cubic InP (space group #216), interstitial zinc atom
functional: DD-RSH-CAM
remark: this charge state isn't settled
nearest-neighbour distance dNN of Zn (neighbour: P), charge +2: 2.49 angstrom